First-principles data

With HSE06+D3(BJ), we obtain for CH6N3O4Re (P-1) (at 6 GPa) a calculated direct band gap of 4.377 eV and a median optical transition energy of 9.439 eV.